First-principles data

[r2SCAN+rVV10] alpha-cristobalite SiO2 (101) surface carrying 4.9 × 10¹⁴ single silanols/cm², band of the bend of OH bonded to Hf and Si (one mode per cell) at the reacting site after the step O-HfCl3* + H2 → O-HfHCl2* + HCl (earlier: HfCl4 binds at O-H and loses Cl as HCl), 1.6 nm² surface cell (remark: such values missed their lab check in r2SCAN+rVV10; the product may have lower forms): harmonic wavenumber = 1103 cm-1